{"compound": "Au2CuNiSn2", "space_group": "Immm, No. 71", "system": "(010) surface, 8.3 Å film", "method": "DFT-r2SCAN", "surface energy σ [J/m^2]": 0.85}
{"compound": "CuGeSr", "space_group": "P213, No. 198", "system": "(001) surface, 9.7 Å film", "method": "DFT-r2SCAN", "remark": "doubtful: it includes the strain energy of another functional's geometry", "surface energy σ [J/m^2]": 0.87}
{"compound": "Au3Ti2", "space_group": "P4/nmm, No. 129", "system": "(100) surface, 11.8 Å film", "method": "DFT-PBEsol", "surface energy σ [J/m^2]": 2.06}
{"compound": "AgAuCa6", "space_group": "I4/mmm, No. 139", "system": "(100) surface, 7.8 Å film", "method": "DFT-HSE06", "remark": "doubtful: it includes the strain energy of another functional's geometry", "surface energy σ [J/m^2]": 0.50}
{"compound": "F6Pb2Sr", "space_group": "Immm, No. 71", "system": "(001) surface, 18.6 Å film", "method": "r2SCAN+rVV10+SOC", "surface energy σ [J/m^2]": 0.42}
{"compound": "IrRu2", "space_group": "P-3m1, No. 164", "system": "(10-10) surface, 9.4 Å film", "method": "DFT-r2SCAN", "surface energy σ [J/m^2]": 3.07}
{"compound": "MnAlSi", "space_group": "P4/nmm", "system": "(001) surface, 11.4 Å film", "method": "optB86b-vdW+SOC", "remark": "doubtful: it includes the strain energy of another functional's geometry", "surface energy σ [J/m^2]": 1.86}
{"compound": "Ag2Al3Cu7", "space_group": "Imm2, No. 44", "system": "(010) surface, 5.5 Å film", "method": "r2SCAN+D3(BJ)-ATM", "surface energy σ [J/m^2]": 2.05}
{"compound": "GdNbO4", "space_group": "C2/c, No. 15", "system": "(110) surface, 9.6 Å film", "method": "DFT-HSE06", "remark": "doubtful: it includes the strain energy of another functional's geometry", "surface energy σ [J/m^2]": 1.07}
{"compound": "CHfN2Zr2", "space_group": "I4/mmm, No. 139", "system": "(110) surface, 11.4 Å film", "method": "r2SCAN+rVV10", "remark": "doubtful: it includes the strain energy of another functional's geometry", "surface energy σ [J/m^2]": 1.96}
{"compound": "CHf2N2V", "space_group": "P3m1, No. 156", "system": "(11-20) surface, 9.4 Å film", "method": "DFT-HSE06", "remark": "doubtful: it includes the strain energy of another functional's geometry", "surface energy σ [J/m^2]": 2.80}
{"compound": "Cs5F4H", "space_group": "I4/m, No. 87", "system": "(110) surface, 20.1 Å film", "method": "PET-MAD-S 1.6 (machine-learned potential)", "surface energy σ [J/m^2]": 0.24}
{"compound": "MgTe", "space_group": "Pmmn, No. 59", "system": "(010) surface, 14.0 Å film", "method": "DFT-PBEsol", "surface energy σ [J/m^2]": 0.26}
{"compound": "C2Hf4InSb", "space_group": "P-6m2, No. 187", "system": "(11-20) surface, 8.3 Å film", "method": "r2SCAN+SOC", "remark": "doubtful: it includes the strain energy of another functional's geometry", "surface energy σ [J/m^2]": 1.99}
{"compound": "PoTi", "space_group": "P63/mmc, No. 194", "system": "(10-10) surface, 6.4 Å film", "method": "DFT-PBEsol", "surface energy σ [J/m^2]": 0.23}
{"compound": "PbPd2Sc", "space_group": "Fm-3m, No. 225", "system": "(110) surface, 7.0 Å film", "method": "MACE-MPA-0 (machine-learned potential)", "surface energy σ [J/m^2]": 0.78}